| crystal | space group | system | functional | result |
|---|---|---|---|---|
| WCo2Si2(100) surface | I4/mmm | 7.0 Å film | DFT (PBEsol) | N(E) within ~0.2 eV of EF 0.859 states/eV per atom |
| NbTiHf2N4(100) surface | I-4m2 | 4.4 Å film | DFT (PBEsol) | N(E) within ~0.2 eV of EF 0.522 states/eV per atom |
| CoNiCu | P4mm | (110) surface, 6.9 Å film | DFT (PBEsol) | N(E) within ~0.2 eV of EF 1.291 states/eV per atom; spin polarisation near the Fermi level -72.55 %; largest local spin magnetic moment μ_spin 1.881 μB |
| FeNb2S6 | C2/m | - | SOGGA | N(E) within ~0.2 eV of EF 0.379 states/eV per atom; spin polarisation near the Fermi level -57.09 %; largest local spin magnetic moment μ_spin 2.213 μB |
| AuCo2Sc4 | - | (0001) thin film, about 14 Å thick (on the ordered crystal's own axes), with Zr for the outermost Sc | HSE06 hybrid DFT | N(E) within ~0.2 eV of EF 0.356 states/eV per atom |
| Al6Cu2CoRu(11-20) surface | P3m1 | 4.1 Å film | HSE06 hybrid DFT | N(E) within ~0.2 eV of EF 0.514 states/eV per atom |
| ZnHf2N(11-20) surface | R-3m | 4.8 Å film | r2SCAN meta-GGA | N(E) within ~0.2 eV of EF 0.463 states/eV per atom |
| Ni2SeTe2(001) surface | P-1 | 9.9 Å film | DFT-LDA | N(E) within ~0.2 eV of EF 0.697 states/eV per atom |